tetragonal manganese mononitride
functional: DFT-PBEsol
density of states within about 0.4 eV of the Fermi energy: 0.541 states/eV per atom
highest spin magnetic moment among all atomic sites: 2.920 μ_B
measured: MnN (θ, tetragonally distorted rocksalt, I4/mmm): ordered moment = 3.3 μB (for Mn, 298 K, neutron powder diffraction)

Ta$_{5}$VPt$_{2}$ (P$\bar{4}$m2), spins ferromagnetic
functional: DFT-HSE06
density of states within about 0.4 eV of the Fermi energy: 0.508 states/eV per atom
DOS spin polarization near E$_{F}$: 10.14 %
highest spin magnetic moment among all atomic sites: 1.566 μ_B

CrBi4Te7 (C2/m)
functional: DFT-r2SCAN
density of states within about 0.4 eV of the Fermi energy: 0.171 states/eV per atom
DOS spin polarization near E$_{F}$: 84.24 %
highest spin magnetic moment among all atomic sites: 3.830 μ_B

MoReS$_{4}$ (P2$_{1}$/m), at 2 GPa
functional: r²SCAN+rVV10
density of states within about 0.4 eV of the Fermi energy: 0.270 states/eV per atom

NiAgSn6 (R-3)
functional: DFT-HSE06
density of states within about 0.4 eV of the Fermi energy: 0.361 states/eV per atom

MoPdS$_{4}$ (P2$_{1}$/c)
functional: optB88-vdW
density of states within about 0.4 eV of the Fermi energy: 0.578 states/eV per atom

Ti$_{3}$Zr$_{2}$SSe$_{9}$ (P3m1)
functional: rev-vdW-DF2
density of states within about 0.4 eV of the Fermi energy: 0.357 states/eV per atom

Ga3B2SbN3As3 (P31m)
functional: DFT-PBEsol
density of states within about 0.4 eV of the Fermi energy: 0.206 states/eV per atom

CaMnO$_{2}$ (P4/mmm), spins up-up-down-down
functional: optPBE-vdW
density of states within about 0.4 eV of the Fermi energy: 0.248 states/eV per atom
highest spin magnetic moment among all atomic sites: 3.163 μ_B
ΔE vs. the calculation with initially parallel spins: -24.66 meV per Mn atom

ZrMoSi$_{2}$C$_{4}$ (P3m1), P3m1 order with 40% unlike pairs
functional: r²SCAN+D3(BJ)-ATM
remark: doubtful: the average over energy may be far from the value at the Fermi level itself, and can even change the other way
density of states within about 0.4 eV of the Fermi energy: 0.352 states/eV per atom

CoAg$_{2}$Cu$_{3}$Sn$_{6}$ (P3m1)
functional: DFT (LDA)
density of states within about 0.4 eV of the Fermi energy: 0.447 states/eV per atom

Ca2PtRhSi2 (P21/m)
functional: DFT-HSE06
density of states within about 0.4 eV of the Fermi energy: 0.344 states/eV per atom

Pt$_{3}$AuSn$_{8}$ (R$\bar{3}$), at 6 GPa
functional: DFT-r2SCAN
density of states within about 0.4 eV of the Fermi energy: 0.456 states/eV per atom

Ta2Re2S5Te3 (P3m1)
functional: DFT (LDA)
density of states within about 0.4 eV of the Fermi energy: 0.724 states/eV per atom

Ni2Ir2GeSi (P4/mmm)
functional: DFT (LDA)
density of states within about 0.4 eV of the Fermi energy: 0.662 states/eV per atom

Hf$_{2}$ZrNbS$_{8}$ (P3m1), -1.6% uniaxial strain along [1-100]
functional: rev-vdW-DF2
density of states within about 0.4 eV of the Fermi energy: 0.235 states/eV per atom
strain energy: 2.415 meV/atom
uniaxial stress σ (positive in tension): -2.207 GPa

MnFe$_{6}$Al$_{5}$ (Cmmm)
functional: MGGAC
density of states within about 0.4 eV of the Fermi energy: 0.781 states/eV per atom
DOS spin polarization near E$_{F}$: -40.33 %
highest spin magnetic moment among all atomic sites: 2.801 μ_B

Mo4Ru6CoNi (Cm), +1.5% uniaxial strain along [001]
functional: optB88-vdW
density of states within about 0.4 eV of the Fermi energy: 1.053 states/eV per atom

Ni$_{8}$As$_{2}$P (C2/m)
functional: DFT (LDA)
density of states within about 0.4 eV of the Fermi energy: 0.590 states/eV per atom

Sb$_{3}$Ga$_{3}$P$_{2}$As$_{4}$ (P3m1)
functional: DFT-PBEsol
density of states within about 0.4 eV of the Fermi energy: 0.321 states/eV per atom

LaAg$_{2}$AlPb (I4mm), I4mm order with 100% unlike pairs
functional: DFT-PBEsol
density of states within about 0.4 eV of the Fermi energy: 0.410 states/eV per atom

Ti2Co3NiAl10 (Amm2), -0.8% uniaxial strain along [010]
functional: DFT-HSE06
density of states within about 0.4 eV of the Fermi energy: 0.281 states/eV per atom
strain energy: 0.782 meV/atom
uniaxial stress σ (positive in tension): -2.336 GPa

Ta$_{3}$NbCo$_{8}$Ga$_{4}$ (Pm$\bar{3}$m), spins alternating (111) planes
functional: MS-B86bl
density of states within about 0.4 eV of the Fermi energy: 0.990 states/eV per atom
highest spin magnetic moment among all atomic sites: 0.524 μ_B

Co$_{8}$BC$_{3}$ (C2/m), no spin
functional: DFT-PBEsol
density of states within about 0.4 eV of the Fermi energy: 1.100 states/eV per atom
E − E(FM start): 0.14 meV per Co atom

Sn$_{3}$Ge$_{7}$Si$_{2}$ (Cm), -1% biaxial strain in the (010) plane
functional: DFT-r2SCAN
density of states within about 0.4 eV of the Fermi energy: 0.077 states/eV per atom
strain energy: 2.511 meV/atom
⟨σ$_{∥}$⟩ (tension positive): -1.530 GPa

Fe9Al2Ge (P-3m1)
functional: DFT-PBEsol
density of states within about 0.4 eV of the Fermi energy: 0.697 states/eV per atom
DOS spin polarization near E$_{F}$: -32.55 %
G$_{VRH}$: 70.83 GPa
modulus of elasticity (Hill average): 189.3 GPa
C$_{11}$: 339.1 GPa
C$_{12}$: 139.0 GPa

Ag3Cu3Pt (Cmcm), -0.5% biaxial strain in the (100) plane
functional: optPBE-vdW
density of states within about 0.4 eV of the Fermi energy: 0.304 states/eV per atom
strain energy: 0.410 meV/atom
⟨σ$_{∥}$⟩ (tension positive): -0.793 GPa

Zr$_{3}$HfSe$_{2}$Te$_{6}$ (P2/m)
functional: v2-sregTM
density of states within about 0.4 eV of the Fermi energy: 0.247 states/eV per atom

Ba$_{7}$Y$_{3}$O$_{2}$ (Cmmm)
functional: DFT-HSE06
density of states within about 0.4 eV of the Fermi energy: 1.203 states/eV per atom

ordered Rh$_{5}$Sn$_{0.5}$Ge$_{2.5}$ (Pm)
functional: DFT-r2SCAN
density of states within about 0.4 eV of the Fermi energy: 0.514 states/eV per atom

HfTi$_{2}$PdNi$_{3}$P$_{4}$ (Pm), -2% biaxial strain in the (001) plane
functional: DFT-PBEsol
density of states within about 0.4 eV of the Fermi energy: 0.362 states/eV per atom
strain energy: 11.08 meV/atom
⟨σ$_{∥}$⟩ (tension positive): -6.614 GPa

Sn$_{6}$S$_{5}$ (C2/m), +1.6% uniaxial strain along [001], other dimensions held
functional: DFT-PBEsol
density of states within about 0.4 eV of the Fermi energy: 0.306 states/eV per atom
strain energy: 1.210 meV/atom
uniaxial stress σ (positive in tension): 1.073 GPa